DFT results

According to DFT (PBEsol), hexagonal Zr8B5AsN4 (P63/mmc) has a volume per atom of 12.2 Å³ per atom. According to r2SCAN meta-GGA, orthorhombic Mo2Mn6Si2B3 (Pmmn) has a volume per atom of 11.5 Å³ per atom. At the r2SCAN meta-GGA level, a (2 0 1)-oriented tetragonal Hf2Pt2Cu2InAl surface (P-4m2) shows a surface energy σ of 1.75 J m⁻². According to DFT-LDA, the (1 3 1) surface of orthorhombic AcSnGe (actinium tin germanide) (Cmcm) has a work function φ of 3.21 eV.